Calculations on the gas-phase protolysis Pt(MeCp)(CH3)3 + HBr → Pt(MeCp)(CH3)2Br + CH4 with PW6B95-D3(BJ)//ωB97X-D3(BJ) (remark: the same calculation in ωB97M-V missed its lab check on transition metals' reaction enthalpies) yield a reaction enthalpy at 298 K of -106.2 kJ/mol.
With HSE06 on r2SCAN geometries, we obtain for a Zn atom (bonded to 4 O at 1.94 to 2.09 Å) in amorphous In-Ga-Zn oxide (In:Ga:Zn = 1:2:1) (defect-free, quenched sample 5) (remark: such values missed their lab check; a learned potential made the glass) a quadrupole coupling C_Q of ⁶⁷Zn of -19.3 MHz.
Calculations on the ligand transfer F* + Al(C2H5)3 → C2H5* + AlF(C2H5)2, which hands C2H5 to a top Al atom (originally bonded to 3 O and 3 F) on F-terminated α-Al2O3(0001) (15.3 F/nm²) (cell area 1.37 nm²) with ωB97M-V//r2SCAN+rVV10 (remark: r2SCAN+rVV10 missed its lab check on barriers; a surface atom is also pulled from its site) yield an activation barrier (from the adsorbed state) of 1.45 eV, a transition-state energy (relative to the separated reactants) of 0.83 eV and a reverse barrier (from the adsorbed products) of 0.69 eV.
With PBEsol, we obtain for Ruddlesden-Popper Sr4Ti3O10 with 2 Ba for Sr in 2 formula units (lowest arrangement found, stress-free, space group Cm, the ideal Ruddlesden-Popper cell's axes a ≤ b) (remark: the same calculation in PBEsol on the r2SCAN+rVV10 structure missed its lab check) an optical permittivity along a of 5.81, an optical permittivity along b of 5.81 and an optical permittivity along c of 5.57.
Calculations on Ir interstitial in a-Y2O3 (charge state +2, EF at midgap, averaged over the lowest-energy site of each cell) with HSE06 on r2SCAN geometries (remark: not checked against measurements; a learned potential made the glass; the glass settled further in some cells) yield a solution energy (against a free Ir atom) of -5.05 eV.
With r2SCAN, we obtain for F bound to the Si vacancy in tetragonal MoSi2 (space group I4/mmm, tetragonal) (remark: not checked against measurements) a log10 of the vacancies per host atom needed to trap half of the F (100 °C) of -57.1, a log10 of the vacancies per host atom needed to trap half of the F (400 °C) of -31.8 and a log10 of the vacancies per host atom needed to trap half of the F (800 °C) of -20.0.
Calculations on an In atom (bonded to 5 O; to 6 O without the defect; 2.54 Å from the defect) at an O vacancy (charge +2; the missing O was bonded to 4 In; nearest metals In at 2.1 Å, In at 2.3 Å, In at 2.5 Å, In at 2.6 Å and In at 3.3 Å) in amorphous ternary oxide containing indium and zinc in a mole ratio of 2 to 1 with LAK on r2SCAN geometries (remark: such values missed their lab check, which had only other elements; a learned potential made the glass) yield a quadrupole coupling C_Q of ¹¹⁵In of 273 MHz.
Calculations on a vacant O site neighboring substitutional S on the O site in beta-Ga2O3 (O sites with 3 Ga ligands, mean bond length 1.91 Å, and 3 Ga ligands, mean bond length 1.91 Å, net spin moment 1 μB when the charge is +1 and 0 μB when it is 0, metastable geometry at charge 0) with r2SCAN (remark: one charge is never the lowest (negative U); such energies were too low in their lab check) yield a vertical photoionization energy (electron release from charge 0) of 2.39 eV.